Al2NiCoIr2Zr2 (space group P-4m2), neutral cobalt monovacancy (VCo), 32-atom cell
functional: r2SCAN
remark: doubtful
net spin magnetization integrated over the cell: 2.209 μ_B

Ge5Te6(110) slab (space group C2/m), 5.8 Å film
functional: HSE06
remark: doubtful: the cells may differ in a second way, such as a distortion that only some of them made, so their differences needn't come from the stated change
theoretical band gap: 0.0 eV

Cr4MoNb (space group F-43m), neutral antisite molybdenum on the chromium sublattice (MoCr), 24-atom cell
functional: r2SCAN+rVV10
average DOS within approximately ±0.4 eV of the Fermi level: 1.167 states/eV per atom

Ca2BiF (space group P21/c), (001) surface, 10.3 Å film
functional: r2SCAN+D3(BJ)-ATM
surface energy: 0.5 J m⁻²

Rh2O3(II)-type ferric oxide, chlorine-on-oxygen substitution (ClO) (site 1 of 2), 1 in 24
functional: PBEsol
remark: doubtful: the moment doesn't fit the electron count, so bands are partly filled on this k-mesh
average DOS within approximately ±0.4 eV of the Fermi level: 0.831 states/eV per atom
spin polarization P close to the Fermi level: -53.29 %
net spin magnetization integrated over the cell: 20.47 μ_B
highest spin moment of any atom: 3.237 μ_B

Ga4InPt3La2 (space group C222), lead-on-gallium substitution (PbGa) (site 1 of 3), 1 in 12
functional: rMS-RPBEl
average DOS within approximately ±0.4 eV of the Fermi level: 0.513 states/eV per atom

TiRuRhIn (space group F-43m), (110) surface, 4.4 Å film
functional: HISS
work function Φ: 4.6 eV

AlCa2Si, (010) thin film, about 11 Å thick (on the ordered crystal's own axes), with Sr for the outermost Ca
functional: HISS
theoretical band gap: 0.0 eV

Rb2CaCl2I2 (space group I4/mmm), (100) surface, 13.3 Å film
functional: r2SCAN
theoretical band gap: 4.4 eV

Sc2SbTe(11-20) slab (space group R3m), 8.1 Å film
functional: rev-vdW-DF2
average DOS within approximately ±0.2 eV of the Fermi level: 0.746 states/eV per atom

InVTiC(10-10) slab (space group P6_3mc), 13.2 Å film
functional: PBEsol
surface energy: 2.6 J m⁻²

PuOI (space group P4/nmm), freestanding sheet, 2 layers
functional: rev-vdW-DF2+SOC
remark: doubtful
average DOS within approximately ±0.2 eV of the Fermi level: 1.680 states/eV per atom

Cr3Co, (001) film, about 8 Å thick ({110} on the underlying cubic axes), with Cu for the outermost Co
functional: r2SCAN
remark: doubtful
net spin moment: 0.8 μ_B/atom

Hf6MnZn5 (space group Immm), (001) surface, 6.8 Å film
functional: r2SCAN
average nearest-neighbor distance: 2.733 Å
film thickness measured between the outermost atomic centers: 5.130 Å
minimum interatomic distance: 2.641 Å

SnAlO3 (space group P-31m)
functional: PBEsol
frequency of the lowest Γ-point optical mode (negative values denote imaginary frequencies): 135.6 cm-1

Cs2BaThS4 (space group P2/m), neutral Ba vacancy, 32-atom cell
functional: PBEsol
remark: doubtful: the moment doesn't fit the electron count, so bands are partly filled on this k-mesh
net spin magnetization integrated over the cell: 1.833 μ_B
highest spin moment of any atom: 0.201 μ_B

Rb4SSe (space group P4/mmm), (101) surface, 9.0 Å film
functional: MS0
remark: doubtful: it includes the strain energy of another functional's geometry
surface energy: 0.2 J m⁻²

TaTi2Ge6(001) slab (space group C222), 20.2 Å film
functional: HISS
work function Φ: 4.2 eV

AlGaInMn3 (space group Pm)
functional: PBEsol
average DOS within approximately ±0.4 eV of the Fermi level: 0.583 states/eV per atom
spin polarization P close to the Fermi level: -35.83 %
highest spin moment of any atom: 2.587 μ_B
mixing energy relative to Mn3Ga2Al and Mn3In2Al in the Cmmm structure: 22.28 meV per atom

MgLa2HfO6, (11-20) film, about 11 Å thick
functional: HSEsol+SOC
EA: 1.6 eV

CaLi2I4(010) slab (space group C2/m), 11.4 Å film
functional: HSE06
surface energy: 0.2 J m⁻²

RhRuZrMg (space group P4mm), lithium-on-magnesium substitution (LiMg), 1 in 8
functional: HSEsol
average DOS within approximately ±0.4 eV of the Fermi level: 0.339 states/eV per atom

HgK2Cs2Sb2(11-20) slab (space group R-3m), 15.2 Å film
functional: HSE06
theoretical minimum direct band gap: 1.042 eV

TaMo2VS8 (space group P3m1), neutral sulfur monovacancy (v_S) (site 6 of 8), 36-atom cell, from the pure elements
functional: r2SCAN
remark: doubtful: it includes the strain energy of another functional's geometry
formation energy: 2.9 eV

Hf2NbMn8Al (space group P3m1), neutral Al-on-Hf antisite (next to 3 Al, 12 Mn and 1 Nb), 36-atom cell, from the pure elements
functional: r2SCAN
remark: doubtful
formation energy: -1.0 eV

Sr2PtAl (space group R3m), (11-20) surface, 8.7 Å film
functional: MS-B86bl
work function Φ: 2.8 eV

Mg2HgZnSeS3 (space group Cm)
functional: PET-OMat-S (machine-learned potential)
bulk modulus: 54 GPa

AuTaHf(100) slab (space group P4/nmm), 10.3 Å film
functional: r2SCAN+SOC
work function Φ: 3.9 eV

Cu3AgPt (space group I4mm), neutral platinum monovacancy (VPt), 45-atom cell
functional: PBEsol
average DOS within approximately ±0.4 eV of the Fermi level: 0.389 states/eV per atom

AlNiCo2(100) slab (space group I-4m2), 5.4 Å film
functional: HSE06
remark: doubtful
work function Φ: 4.4 eV

Zn6HfSc2 (space group P6/mmm), neutral antisite hafnium on the scandium sublattice (HfSc), 27-atom cell, from the pure elements
functional: HSE06
remark: doubtful: it includes the strain energy of another functional's geometry
formation energy: 0.4 eV

V4SbSe8(001) slab (space group F-43m), 10.2 Å film
functional: optPBE-vdW
average DOS within approximately ±0.2 eV of the Fermi level: 0.430 states/eV per atom
spin polarization P close to the Fermi level: 73.64 %
highest spin moment of any atom: 1.854 μ_B